DFT results

At the r2SCAN + Boltzmann transport with a constant mean free path level, V3GeC (Cmcm, No. 63) (r2SCAN structure, axes a < c < b) (remark: not checked against measurements) shows an orbital contribution to the transverse MR ratio (3-axis avg., B·λ = 100 T·nm) of 2.3 %, an orbital contribution to the transverse MR ratio (3-axis avg., B·λ = 1000 T·nm) of 50 %, a longitudinal Lorentz-force magnetoresistance Δρ/ρ_0 (three-axis mean, B × mean free path = 100 T nm) of 0.87 % and a longitudinal Lorentz-force magnetoresistance Δρ/ρ_0 (three-axis mean, B × mean free path = 1000 T nm) of 16 %.

According to PBEsol + Boltzmann transport with a constant mean free path, alpha-tantalum (r2SCAN structure) (remark: not checked against measurements) has an orbital contribution to the transverse MR ratio (3-axis avg., B·λ = 100 T·nm) of 0.16 %, an orbital contribution to the transverse MR ratio (3-axis avg., B·λ = 1000 T·nm) of 9.3 %, a longitudinal Lorentz-force magnetoresistance Δρ/ρ_0 (three-axis mean, B × mean free path = 100 T nm) of 0.076 % and a longitudinal Lorentz-force magnetoresistance Δρ/ρ_0 (three-axis mean, B × mean free path = 1000 T nm) of 2.8 %.